[r2SCAN] Ru2Al3 (I4/mmm), Si migration by the vacancy mechanism, on Al's site, paired with a vacancy of Al: q_Bader(Si) at the transition state = -0.13 e, μ(Si) at the transition state = 0 Bohr magnetons, saddle-point relaxation volume = -7.8 Å3, d_min(Si-Ru) at the TS = 2.34 Å, d_min(Si-Al) at the TS = 2.57 Å
[r²SCAN on r²SCAN+rVV10 geometries] clean GaN(10-10) slab, Si atom (in H7NSi3; bonded to 3 H and N) of reacted trisilylamine (split into H7NSi3 (on N) and 2 × H (on Ga)), adsorbed at a surface density of 1.01 × 10¹⁴ per cm² (remark: other products may be lower): ground-state QTAIM charge of Si = 2.73 e, Bader charge of Si with the core hole (hole charge included) = 2.07 e, number of electrons gained by the adsorbate on core-hole formation from Bader analysis, which overestimates the charge transfer = 0.20
[r²SCAN on r²SCAN+rVV10 geometries] bare Cu2O(111), Si atom (in H8NSi3; bonded to 3 H and N, and to Cu of the surface) of reacted trisilylamine (split into H8NSi3 (on Cu and O) and H (on Cu)), coverage 0.81 per nm² (remark: another termination may be more stable; the surface is metastable, as it has a lower form; other products may be lower): ground-state QTAIM charge of Si = 2.72 e, Bader charge of Si with the core hole (hole charge included) = 1.93 e, number of electrons gained by the adsorbate on core-hole formation from Bader analysis, which overestimates the charge transfer = 0.35
[r²SCAN on r²SCAN+rVV10 geometries] bare (0001) β-Si3N4, surface Si atom (bonded to 3 N, and to Ru of the adsorbate; 0.2 Å below the adsorbate-free surface's top heavy atom) beside intact adsorbed RuCp2, adsorbed at a surface density of 0.67 × 10¹⁴ per cm² (remark: the surface is metastable, as it has a lower form; partly dissociated, with a bond stretched by over 18%): ground-state QTAIM charge of Si = 2.51 e, Bader charge of Si with the core hole (hole charge included) = 2.12 e
[r2SCAN] wurtzite AlN, Ga_Al-Si_Al pair, charge +1, atom: Si with 4 N at 1.77 to 1.78 Å, part of the defect: Si Bader charge q (ground state) = 3.05 e
[r2SCAN] HfSiO4 (I41/amd), F on O's site next to N on O's site, charge 0, atom: Si with 1 N at 1.62 Å, 2 O at 1.62 Å and 1 F at 1.72 Å, 1.6 Å from the defect: Si Bader charge q (ground state) = 3.13 e, Bader charge difference Δq of Si (defective minus pristine crystal) = -0.06 e
[r2SCAN] cubic Y2O3 (Ia-3), Si_Y-V_Y pair, charge -2, on the Y site with 6 O at 2.25 to 2.33 Å, atom: Si with 4 O at 1.64 to 1.69 Å, part of the defect: Si Bader charge q (ground state) = 3.16 e
[r²SCAN on r²SCAN+rVV10 geometries] amorphous Al2O3 with 7.2 OH per nm², Si atom (bonded to 4 O) of intact adsorbed Si(OEt)4, coverage 0.45 per nm² (remark: one small patch, and a learned potential made the glass; the surface is metastable, as it has a lower form): ground-state QTAIM charge of Si = 3.20 e, Bader charge of Si with the core hole (hole charge included) = 3.41 e, number of electrons gained by the adsorbate on core-hole formation from Bader analysis, which overestimates the charge transfer = 0.09
[r²SCAN on r²SCAN+rVV10 geometries] OH/H-terminated Ge(100)-(2×1) (one of each per dimer, all OH on the same side of the dimer row), Si atom (in C4H13N2Si; bonded to H and 2 N, and to O of the surface) of the adsorbed product of the step O-H* + SiH(NMe2)3 → O-SiH(NMe2)2* + HNMe2, adsorbed at a surface density of 0.78 × 10¹⁴ per cm² (remark: the product may have lower forms): ground-state QTAIM charge of Si = 3.01 e, Bader charge of Si with the core hole (hole charge included) = 2.86 e, number of electrons gained by the adsorbate on core-hole formation from Bader analysis, which overestimates the charge transfer = 0.27
[r2SCAN] TaN (P-62m), added Si atom, having taken the site of one N, which it pushed off: net Bader charge of silicon = 0.03 e, magnetic moment on the Si atom = 0 Bohr magnetons, defect relaxation volume = 17.8 Å3, shortest Si-N interatomic distance = 1.97 Å, shortest Si-Ta interatomic distance = 2.27 Å
[r²SCAN on r²SCAN+rVV10 geometries] uncovered (0001) face of cobalt, Si atom (in BrSi; bonded to Br, and to 4 Co of the surface) of reacted SiBr4 (split into BrSi (on Co) and 3 × Br (on Co)), adsorbed at a surface density of 1.19 × 10¹⁴ per cm² (remark: other products may be lower): ground-state QTAIM charge of Si = 0.91 e, Bader charge of Si with the core hole (hole charge included) = -0.02 e, number of electrons gained by the adsorbate on core-hole formation from Bader analysis, which overestimates the charge transfer = 1.60
[r²SCAN on r²SCAN+rVV10 geometries] F-terminated Si(100)-(2×1) (one F per dimer atom), surface Si atom (bonded to F and 2 Si, and to O of the adsorbate; 1.4 Å below the adsorbate-free surface's top heavy atom; one of 3 alike) beside reacted RuO4 (split into O2Ru (on Si) and 2 × O (on Si)), adsorbed at a surface density of 0.85 × 10¹⁴ per cm² (remark: other products may be lower): ground-state QTAIM charge of Si = 1.59 e, Bader charge of Si with the core hole (hole charge included) = 0.93 e, range (max − min) of Si 2p3/2 shifts over like atoms in the initial-state approximation = 0.11 eV
[r2SCAN] zircon-type ZrSiO4, F_O-V_O pair, charge +1, atom: Si with 2 O at 1.64 to 1.65 Å and 1 F at 1.78 Å, 1.3 Å from the defect: Si Bader charge q (ground state) = 1.85 e, Bader charge difference Δq of Si (defective minus pristine crystal) = -1.34 e
[r²SCAN on r²SCAN+rVV10 geometries] bare Si0.5Ge0.5(100), with buckled dimers (p(2×2)), surface Si atom (bonded to Si and Ge, and to F and N of the adsorbate; 0.4 Å below the adsorbate-free surface's top heavy atom) beside reacted NF3 (split into FN (on Ge and Si), F (on Si) and F (on Ge)), coverage 0.82 per nm² (remark: one random arrangement of the alloy; other products may be lower): ground-state QTAIM charge of Si = 1.61 e, Bader charge of Si with the core hole (hole charge included) = 1.02 e
[r²SCAN on r²SCAN+rVV10 geometries] amorphous HfO2 bearing 6.7 OH groups per square nanometer, Si atom (bonded to 2 H and 2 N) of intact adsorbed SiH2(NMe2)2, adsorbed at a surface density of 0.84 × 10¹⁴ per cm² (remark: one small patch, and a learned potential made the glass): ground-state QTAIM charge of Si = 2.84 e, Bader charge of Si with the core hole (hole charge included) = 2.37 e, number of electrons gained by the adsorbate on core-hole formation from Bader analysis, which overestimates the charge transfer = 0.11
[r²SCAN on r²SCAN+rVV10 geometries] pristine C54 TiSi2(001), surface Si atom (bonded to 2 Si and 4 Ti, and to Si of the adsorbate; 0.1 Å above the adsorbate-free surface's top heavy atom; one of 2 alike) beside reacted SiH3Cl (split into SiH3 (on Si and Ti) and Cl (on Ti)), adsorbed at a surface density of 0.64 × 10¹⁴ per cm² (remark: the thin slab distorts; the surface is metastable, as it has a lower form; other products may be lower): ground-state QTAIM charge of Si = -0.48 e, Bader charge of Si with the core hole (hole charge included) = -1.27 e
[r²SCAN on r²SCAN+rVV10 geometries] amorphous SiO2 with 4.1 F per nm², surface Si atom (bonded to 4 O, and to O of the adsorbate; 3.1 Å below the adsorbate-free surface's top heavy atom) beside intact adsorbed BuPO3H2, coverage 0.69 per nm² (remark: one small patch, and a learned potential made the glass; the surface is metastable, as it has a lower form): ground-state QTAIM charge of Si = 3.25 e, Bader charge of Si with the core hole (hole charge included) = 3.45 e
[r²SCAN on r²SCAN+rVV10 geometries] uncovered (110) face of tantalum, Si atom (in SiH; bonded to H, and to 4 Ta of the surface) of reacted SiH2I2 (split into SiH (on Ta), H (on Ta) and 2 × I (on Ta)), adsorbed at a surface density of 0.81 × 10¹⁴ per cm² (remark: other products may be lower): ground-state QTAIM charge of Si = -0.05 e, Bader charge of Si with the core hole (hole charge included) = -0.62 e, number of electrons gained by the adsorbate on core-hole formation from Bader analysis, which overestimates the charge transfer = 1.24
[r²SCAN on r²SCAN+rVV10 geometries] bare TiN(100), Si atom (in SiH3; bonded to 3 H, and to 2 Ti of the surface) of the adsorbed product of the step SiH3(NiPr2) → SiH3* + NiPr2*, coverage 0.86 per nm² (remark: the product may have lower forms): ground-state QTAIM charge of Si = 1.47 e, Bader charge of Si with the core hole (hole charge included) = 0.91 e, number of electrons gained by the adsorbate on core-hole formation from Bader analysis, which overestimates the charge transfer = 0.67
[r²SCAN on r²SCAN+rVV10 geometries] bare 4H-SiC(11-20), surface Si atom (bonded to 3 C, and to Cl of the adsorbate; 0.1 Å below the adsorbate-free surface's top heavy atom) beside intact adsorbed SiMe3Cl, coverage 0.93 per nm² (remark: at best metastable, as a reacted form is lower): ground-state QTAIM charge of Si = 2.72 e, Bader charge of Si with the core hole (hole charge included) = 1.87 e
[r²SCAN on r²SCAN+rVV10 geometries] hydroxylated m-ZrO2(-111) slab with 4.5 bridge-bonded OH per nm² of surface, Si atom (bonded to 4 H, and to 2 O of the surface) of intact adsorbed SiH4, adsorbed at a surface density of 0.75 × 10¹⁴ per cm² (remark: a bond of the surface opens): ground-state QTAIM charge of Si = 2.87 e, Bader charge of Si with the core hole (hole charge included) = 2.22 e, number of electrons gained by the adsorbate on core-hole formation from Bader analysis, which overestimates the charge transfer = 0.46
[r2SCAN] cubic CoSi2 (Fm-3m), cleavage through a sheet of Si on Co sites in the (111) plane, fluorite-type structure, 2.05 Si per nm² or 1 per 4 primitive cells of the plane, neutral cell, cut between atomic planes 1.53 Å apart, with Si outermost on both sides, with Si on the relaxed surface after cleaving: net Bader charge of silicon = -0.49 e, d_min(Si-Si) = 2.378 Å, vertical position of Si with respect to the outermost host atom (positive outward) = -0.34 Å
[r2SCAN] amorphous Mo2C with one added Si atom, geometry-optimized from the largest cavities, site average (remark: a learned potential made the glass): Bader partial charge of silicon at the transition state of the lowest-activation-energy hop = 0.40 e, atoms-in-molecules (AIM) volume of Si at the saddle of the easiest diffusion jump = 11.4 Å3, Si magnetic moment at the saddle point of the easiest hop = 0 Bohr magnetons, NN distance of Si (saddle point, lowest-barrier hop) = 1.98 Å
[r2SCAN] substitutional silicon on an copper site in a-Cu50Zr50, averaged over sites (remark: a learned potential made the glass): Q_B(Si) = -1.53 e, Bader atomic volume of Si = 21.2 Å3, magnetic moment on Si = 0 Bohr magnetons, nearest-neighbor distance of Si = 2.46 Å